Simulation summary

We ran SevenNet-0+D3(BJ) (machine-learned potential) on Hg2 Li1 O4 Tl1 (space group I-42m) (remark: doubtful: the cell is unstable against strain in DFT) and found that its elastic constant C44 is 19.78 GPa, its Poisson's ratio (Hill average) is 0.409, its longitudinal speed of sound in a polycrystal is 3.185 km/s, its transverse speed of sound in a polycrystal is 1.250 km/s and its elastic Debye temperature is 168.2 K.
When Cd3 Te5 Zn2 (space group Cm) (biaxial ε_∥ = +1.6%, (100) plane) is calculated with PET-OMAD-S (machine-learned potential), the volume is 32 Å³/atom.